{"compound": "PrCo₄B", "space_group": "P6/mmm", "method": "r²SCAN", "interband ε2 at 0.5 eV": 86, "interband ε2 at 0.75 eV": 56, "interband ε2 at 1 eV": 43, "interband ε2 at 1.25 eV": 32, "interband ε2 at 1.5 eV": 31, "interband ε2 at 2 eV": 23}
{"compound": "CaNb₃Se₆", "space_group": "P6₃/mcm", "method": "r²SCAN", "cell volume per atom [A^3/atom]": 23.7}
{"compound": "ScAu₂Al", "space_group": "P6₃/mmc", "method": "r²SCAN", "Sc-3d N(EF) per eV per Sc atom": 0.94, "Au-5d N(EF) per eV per Au atom": 0.13, "Al-3p N(EF) per eV per Al atom": 0.54}
{"compound": "AgMgRhCl₆", "space_group": "P-31c", "method": "r²SCAN", "energy above hull (E_hull) [meV/atom]": 10, "E_coh [eV per atom]": 3.22, "crystal density [g/cm3]": 3.73}
{"compound": "KTl2InBr6", "space_group": "R-3", "method": "r2SCAN+rVV10", "zz component of the K electric-field-gradient tensor in its principal axis system [×10²¹ V/m²]": 1.25, "(Vxx − Vyy)/Vzz at the K site": 0.00, "size of the K NMR quadrupolar coupling CQ [MHz]": 1.82, "highest pure quadrupole resonance frequency of potassium [MHz]": 0.912, "zz component of the Tl electric-field-gradient tensor in its principal axis system [×10²¹ V/m²]": 3.45, "(Vxx − Vyy)/Vzz at the Tl site": 0.00}
{"compound": "RuRh₄In₅", "space_group": "P4/mmm", "method": "r²SCAN", "average interband ε₂ between 800 and 2500 nm": 25}
{"compound": "Y₂Zn₃", "space_group": "Immm", "method": "r²SCAN", "ρλ figure of merit along the worst transport axis [×10⁻¹⁶ Ω m²]": 23.9}
{"compound": "MgFe₁₁O₁₈", "space_group": "P1", "method": "r2SCAN+U", "energy above hull (E_hull) [meV/atom]": 27, "crystal density [g/cm3]": 5.07}
{"compound": "Zn₃Ga₃Al", "space_group": "R-3", "method": "r²SCAN", "spectral width of the hyperbolic regime [eV]": 0.00, "average interband ε₂ between 800 and 2500 nm": 78}
{"compound": "Ti₂MnIr", "space_group": "P4/mmm", "method": "r²SCAN", "mean Bader atomic volume of titanium [Å³]": 9.2, "mean Bader atomic volume of manganese [Å³]": 15.1, "mean Bader atomic volume of iridium [Å³]": 22.3}
{"compound": "NbNiPt₅", "space_group": "P4/mmm", "method": "r²SCAN", "Nb-4d N(EF) per eV per Nb atom": 0.41, "Ni-3d N(EF) per eV per Ni atom": 1.03, "Pt-5d N(EF) per eV per Pt atom": 0.48}
{"compound": "RhVO₄", "space_group": "Cmcm", "method": "r²SCAN", "conduction-band effective mass [m₀]": 1.70}
{"compound": "RaLaZnAmO₅", "space_group": "Fmmm", "method": "r²SCAN", "cell volume per atom [A^3/atom]": 15.3}
{"compound": "Ti₃Ni₂Pd₂Sb₄", "space_group": "Pm", "method": "r²SCAN", "mean Bader atomic volume of titanium [Å³]": 11.4, "mean Bader atomic volume of nickel [Å³]": 13.8, "mean Bader atomic volume of palladium [Å³]": 19.8, "mean Bader atomic volume of antimony [Å³]": 25.2}
{"compound": "MnSbSe", "space_group": "P2₁/c", "method": "r²SCAN", "cell volume per atom [A^3/atom]": 23.9}
{"compound": "Sb₂O₅", "space_group": "Cmmm", "method": "r²SCAN", "modulus of rigidity (G) [GPa]": 85.1, "elastic modulus [GPa]": 222, "Poisson's ratio ν": 0.31, "crystal density [g/cm3]": 5.67, "K [GPa]": 188, "universal anisotropy factor AU": 3.9, "experiment": "Sb2O5 (C2/c): density = 6.7 g/cm³"}
{"compound": "C₁₆H₁₆O₅", "space_group": "P2₁", "method": "r2SCAN+rVV10", "energy separation ΔE to the next valence band [eV]": 0.00}
{"compound": "La₆CrGe₂S₁₄", "space_group": "P1", "method": "r2SCAN shifted to the HSE06 gap", "computed blueshift of the absorption onset from the bandgap [eV]": 0.12, "direct optical absorption onset E_onset at 10 μm⁻¹ [eV]": 4.05, "α at 589 nm (direct transitions only) [per μm]": 1.4, "ideal solar cell efficiency for a 0.5 μm thick absorber with direct absorption only [%]": 18.5}
{"compound": "Ni₂Pt₃Ag", "space_group": "P4/mmm", "method": "r²SCAN", "ratio of absorption cross-section to particle volume for a small sphere suspended in water at wavelengths of 400 to 700 nm [μm²/μm³]": 15, "ratio of absorption cross-section to particle volume for a small sphere suspended in water at wavelengths of 700 to 1350 nm [μm²/μm³]": 3.3}
{"compound": "Hf₂Ru₅InB₂", "space_group": "P4/mbm", "method": "r²SCAN", "density of states at the Fermi level [per eV per atom]": 0.63}
{"compound": "Sr₃Mn₂NbO₉", "space_group": "P-3m1", "method": "r2SCAN+U", "enthalpy of formation [eV per atom]": -2.87}
{"compound": "Sc₃Zn₄Ga₄", "space_group": "Immm", "method": "r²SCAN", "remark": "metallic, and in good metals electrons carry most of the heat", "ratio of bulk to shear moduli (K/G)": 1.74, "speed of sound (longitudinal) [km/s]": 5.12, "speed of sound (transverse waves) [km/s]": 2.92, "vm [km/s]": 3.24, "characteristic Debye temperature Θ [K]": 376, "lower limit of lattice thermal conductivity [W/(m·K)]": 0.92}
{"compound": "Co₃Cu₂Ga₈", "space_group": "Cmmm", "method": "r²SCAN", "Co–Ga nearest-neighbor distance [Å]": 2.41, "Cu–Ga nearest-neighbor distance [Å]": 2.43}
{"compound": "Na11Zn2O8", "space_group": "Pmm2", "method": "HSE06", "computed band-gap energy [eV]": 0.48}